Calculated properties

Within LC-ωPBE-D3(BJ)/SMD//B3LYP-D4, aqueous Si–N cleavage of the Si(NH2)F2-N(SiH3)2 cluster model of SiN_x with water as the reactant and NH3 as the promoter (associative pathway, 3 additional explicit waters, etchant concentration 1 mol/L) (remark: this method missed its lab check) is found to have a Gibbs energy of the fourth transition state relative to the separated reactants (Si-O forms, 25 °C) of 3.1 kJ/mol, a Gibbs energy of the fourth intermediate relative to the separated reactants (adduct, 25 °C) of -22.7 kJ/mol, a Gibbs energy of the fifth intermediate relative to the separated reactants (adduct, 25 °C) of -39.1 kJ/mol, a Gibbs energy of the sixth transition state relative to the separated reactants (H transfer, 25 °C) of -13.2 kJ/mol, a Gibbs energy of the sixth intermediate relative to the separated reactants (adduct, 25 °C) of -21.6 kJ/mol and a Gibbs energy of the seventh transition state relative to the separated reactants (Si-N breaks, 25 °C) of -9.8 kJ/mol. Within r2SCAN+rVV10, Pca2₁ Hf0.5Zr0.5O2 with 12.5% Ta on cation sites and 6.25% N on anion sites (stress-free boundary conditions, one quasirandom Hf14Zr14Ta4O60N4 simulation cell, whole-cell polarization switching that swaps polar and spacer layers) (remark: another path to the same state is lower) is found to have a volume per cation site (at the transition state) of 35.33 Å³ and a calculated band gap (at the transition state) of 3.62 eV. a two-Si-coordinated N dangling bond with extra H near the interface of Si3N4 and the polar faces of Al0.25Ga0.75N (2.8 Å into amorphous Si3N4 from interface 1 (metal-polar Al0.25Ga0.75N(0001)/Si3N4)) was studied in HSE06 (remark: one site in one model; a lower structure may be missing; not checked against measurements), where its binding energy (positive if bound) relative to a free H atom (charge 0 before and after) equals 4.83 eV, its binding energy (positive if bound) relative to a free H atom (Fermi level at mid-gap of Al0.25Ga0.75N) equals 4.44 eV and its binding energy (positive if bound) relative to a free H atom (Fermi level at the CBM of Al0.25Ga0.75N) equals 2.58 eV. The removal of one surface atom as CoI3(g) on initially bare CoSi2(111), ending in a Si-Co-Si trilayer, after adsorbing 8.2 I per nm² (1.10 nm² cell) was studied in RPBE//r2SCAN+rVV10 (remark: not checked against measurements; an upper bound), where its removal energy (at the easiest site found, with any ligands taken from the surface) equals 1.63 eV. Within r2SCAN on HSE06 geometries, Fe on Ga's site next to Sn on Ga's site in β-Ga2O3 (C2/m) (charge +1, spin 5/2, on the Ga site with 6 O at a mean 2.00 Å and the Ga site with 6 O at a mean 2.00 Å, about C1 symmetry, nucleus: O with 2 Ga at 1.84 to 1.95 Å and 1 Fe at 1.93 Å, 1.93 Å from the atom with the most spin) (remark: in a test radical the isotropic part was over 25% off the all-electron value) is found to have an isotropic ¹⁷O hyperfine coupling a of -15.9 MHz and an axial ¹⁷O hyperfine coupling b (A∥ = a + 2b) of -2.58 MHz. Within PBEsol ΔSCF on r2SCAN+rVV10 geometries, a surface Ti atom (bonded to 6 O; 1.4 Å below the adsorbate-free surface's top heavy atom) beside intact adsorbed Si(nPr)(OMe)3 on hydroxylated anatase TiO2(001) surface (4.7 terminal OH/nm²) (adsorbate coverage of 0.78 per nm²) (remark: its lab check passed, but had no case like this; the real surface's full reconstruction is left out; less sure for a transition metal in a compound) is found to have a core-level Ti 2p3/2 binding-energy shift (relative to the substrate's own line) of -0.15 eV. The reaction Y* + 3 CH3COOH(g) → Y vacancy holding 3 H + Y(CH3COO)3(g) at a top Y atom (originally bonded to 5 O) on bare bixbyite Y2O3(111) (1.94 nm² cell) was studied in rev-vdW-DF2//r2SCAN+rVV10 (remark: r2SCAN+rVV10 missed its lab check on which materials etch), where its overall reaction energy per atom removed equals -0.90 eV. Within r²SCAN, an O atom (bonded to 2 In and 2 Zn; 3.59 Å from the defect) at an O vacancy (charge 0; the missing O was bonded to 2 In and 1 Zn; nearest metals In at 1.2 Å, In at 2.1 Å, Zn at 2.2 Å, Zn at 3.1 Å and In at 3.4 Å) in amorphous indium zinc oxide with an atomic In:Zn ratio of 5:1 (remark: not checked against measurements; a learned potential made the glass; with the core hole its sign may differ) is found to have an initial-state O 1s binding-energy shift (relative to its element's mean in the defect-free film) of 0.19 eV and an initial-state O 1s binding-energy shift (relative to the same atom without the defect) of 0.09 eV. The reaction Si-H + HBr → Si-Br + H2 of one molecule with one Si-H bond in amorphous H12Si108 (a-Si:H, 10 at.% H) (at a 1.5 Å bond chosen as representative, where the Si under attack has one H neighbor at 1.50 Å and three Si at 2.38, 2.39 and 2.41 Å, and the leaving H is bound to 1 Si) was studied in transition-state theory on r2SCAN+rVV10 (remark: not checked against measurements; a learned potential made the glass; no tunnelling or back reaction), where its log10 of the prefactor in s⁻¹ (including the zero-point term, 25 °C) equals 13.0, its log10 of the rate constant in s⁻¹ (once the molecule is beside the bond, 400 °C) equals 12.0, its log10 of the prefactor in s⁻¹ (including the zero-point term, 400 °C) equals 13.2, its log10 of the rate constant in s⁻¹ (once the molecule is beside the bond, 900 °C) equals 12.6 and its log10 of the prefactor in s⁻¹ (including the zero-point term, 900 °C) equals 13.3. A pair made of boron incorporated on the silicon sublattice and boron incorporated on the silicon sublattice in hafnon (HfSiO4) (charge -1, spin 1/2, about C1 symmetry, nucleus: Hf with 8 O at 2.08 to 2.37 Å, 2.32 Å from the atom with the most spin) was studied in HSE06 (remark: this charge is never the stable one; the isotropic part lacks core polarization), where its principal ¹⁷⁷Hf hyperfine value (smallest in size) equals -11.2 MHz, its principal ¹⁷⁷Hf hyperfine value (middle in size) equals -11.6 MHz and its principal ¹⁷⁷Hf hyperfine value (largest in size) equals -13.0 MHz. Within HSE06 ΔSCF on r2SCAN+rVV10 geometries, a C atom (in C9H17N2Zr; bonded to 3 H and N; one of 4 alike) of reacted ZrCp(NMe2)3 (split into C9H17FN2Zr (with F from the slab, on F) and C2H6N (on Si)) on F-terminated Si(100)-(2×1) (one F per dimer atom) (adsorbate coverage of 0.85 per nm²) (remark: not checked against measurements; other products may be lower) is found to have a core-level C 1s binding-energy shift (relative to C bonded to 3 H and N in gaseous ZrCp(NMe2)3) of 0.39 eV. Be interstitial at the B-core 30° Shockley partial dislocation in BAs (F-43m, no. 216) (Burgers vector 1/6⟨112⟩, line along ⟨110⟩, glide plane (111), core structure: glide set, with its core atoms paired along the line, one defect per 13.5 Å of line) was studied in r²SCAN (remark: not checked against measurements), where its transition level above the bulk valence band (+2/+1, in the bulk) equals 0.86 eV and its transition level above the bulk valence band (+1/0, in the bulk) equals 1.22 eV. Within LAK on r2SCAN geometries, an O atom (bonded to 3 Ga; 2.82 Å from the defect) at an O vacancy (charge +2; the missing O was bonded to 3 Ga; nearest metals Ga at 2.0 Å, Ga at 2.0 Å, Ga at 2.3 Å, Ga at 2.8 Å and Ga at 3.0 Å) in amorphous indium gallium oxide with an atomic In:Ga ratio of 1:5 (remark: such values missed their lab check; a learned potential made the glass) is found to have a quadrupole coupling C_Q of ¹⁷O of 4.45 MHz. diffusion of the interstitial B along the (114)[1-10] symmetric tilt grain boundary in C11b MoSi2 was studied in RPBE (remark: not checked against measurements), where its segregation energy from the same defect in bulk MoSi2 (negative if bound) equals -1.38 eV. the gas-phase dissociative electron attachment e⁻ + AlBr3(PMe3) → AlBr3⁻ + PMe3 was studied in CCSD(T)//ωB97X-D3(BJ) (remark: not checked against measurements), where its thermochemical threshold energy at 0 K equals 0.06 eV. a regular Hf-O bond near the interface of amorphous HfO2 on monolayer WS2 (2.2 Å into the amorphous HfO2 from interface 1, total charge 0, reaction: Hf-O + HF → Hf-F + H-O) was studied in r2SCAN+rVV10 (remark: one path at one site in one model; the start was held apart, and is no minimum; not checked against measurements), where its energy of the initial state relative to the neutral site alone and HF in the gas equals 0.11 eV.